{"formula": "Tl2Cu2SnSe4 (thallium copper tin selenide)", "sg": "No. 12", "xc": "DFT (r2SCAN)", "density [g/cm³]": 7.395, "mean distance to the nearest neighbour [Å]": 2.691, "lattice constant a [Å]": 15.01, "lattice constant b [Å]": 3.995, "lattice constant c [Å]": 7.813, "β of the conventional cell [°]": 111.5}
{"formula": "KBiTi2O6 (potassium bismuth titanium oxide)", "sg": "No. 146", "xc": "LDA+U", "computed band gap [eV]": 2.7, "expt.": "K0.5Bi0.5TiO3 (alloy, P4mm): optical gap = 3.01 eV (ceramic, direct, (αhν)^2 plot, UV-visible Tauc plot)"}